{"formula": "RbAgOsCl6", "sg": "P1", "xc": "r2SCAN+rVV10", "electron band mass [m0]": 6.60}
{"formula": "CaFeCl6", "sg": "C2/c", "xc": "r2SCAN+U+rVV10", "electron band mass [m0]": 7.40}
{"formula": "SrF3", "sg": "Cmcm", "xc": "r²SCAN", "electron band mass [m0]": 11.00}
{"formula": "Rb6I5", "sg": "C2/m", "xc": "r2SCAN+rVV10", "electron band mass [m0]": 2.10}
{"formula": "Rb3K2UO6", "sg": "C2/m", "xc": "r²SCAN", "electron band mass [m0]": 45.00}
{"formula": "Cr(O2)F2", "sg": "C2/m", "xc": "r2SCAN+rVV10", "electron band mass [m0]": 1.60}
{"formula": "Li3Co2Fe2O8", "sg": "P-1", "xc": "r2SCAN+U", "electron band mass [m0]": 17.00}
{"formula": "BiP4O12", "sg": "C2/c", "xc": "r²SCAN", "electron band mass [m0]": 19.00}
{"formula": "ZnMn3O10", "sg": "P1", "xc": "r2SCAN+U+rVV10", "electron band mass [m0]": 6.50}
{"formula": "Rb2Cu3Br8", "sg": "P-1", "xc": "r2SCAN+rVV10", "electron band mass [m0]": 7.20}
{"formula": "PbCo(PO4)2", "sg": "C2/m", "xc": "r2SCAN+U", "electron band mass [m0]": 0.72}
{"formula": "V3O7", "sg": "P21", "xc": "r2SCAN+U", "electron band mass [m0]": 2.30}
{"formula": "Ba10Bi3Sb3", "sg": "P-62m", "xc": "r2SCAN+rVV10", "electron band mass [m0]": 0.65}
{"formula": "Rb2NaCrI6", "sg": "C2/m", "xc": "r2SCAN+U+rVV10", "electron band mass [m0]": 3.20}
{"formula": "Rb2CePuSe4", "sg": "P2/m", "xc": "r2SCAN+rVV10", "electron band mass [m0]": 12.00}
{"formula": "Li3PbMnO6", "sg": "P1", "xc": "r²SCAN", "electron band mass [m0]": 11.00}
{"formula": "BaRh(SO4)2", "sg": "P-1", "xc": "r²SCAN", "electron band mass [m0]": 22.00}
{"formula": "Cs8Br3Cl4", "sg": "C2/m", "xc": "r2SCAN+rVV10", "electron band mass [m0]": 0.89}
{"formula": "Rb2Cu2NiCl6", "sg": "P-1", "xc": "r2SCAN+U+rVV10", "electron band mass [m0]": 35.00}
{"formula": "TlPdTc2O8", "sg": "P-1", "xc": "r²SCAN", "electron band mass [m0]": 1.70}
{"formula": "La6RhBr10", "sg": "P-1", "xc": "r2SCAN+rVV10", "electron band mass [m0]": 9.70}
{"formula": "K2NpI2Cl4", "sg": "C2/m", "xc": "r2SCAN+rVV10", "electron band mass [m0]": 25.00}
{"formula": "MoS2Cl3", "sg": "P21/c", "xc": "r2SCAN+U+rVV10", "electron band mass [m0]": 2.40}
{"formula": "Fe3(AsO4)2(O2)4", "sg": "P-1", "xc": "r2SCAN+U", "electron band mass [m0]": 5.00}
{"formula": "monoclinic double perovskite La2CoFeO6", "xc": "r2SCAN+U", "electron band mass [m0]": 1.30}
{"formula": "NaV4O10", "sg": "P-1", "xc": "r2SCAN+U", "electron band mass [m0]": 7.70}